Simulation summary

## RuAl(110) with a terrace F coverage of 9.0 nm⁻², etch step *AlF + *F → AlF2(g) (the Al is an adatom, and takes F from the terrace), lateral cell area of 1.00 nm²
r²SCAN+rVV10 results
remark: r2SCAN+rVV10's magnetism here may be an artefact
Al-F separation at the saddle point (bond formed in the reaction): 2.46 angstrom
Al–F distance at the saddle point, shorter of two bonds broken by the reaction: 1.77 angstrom
Al-F distance at the transition state, a bond that the reaction breaks, longer of two: 2.91 angstrom
Ru-F separation at the saddle point (bond broken in the reaction): 2.55 angstrom
lower bound for the TS imaginary mode (magnitude): 181 1/cm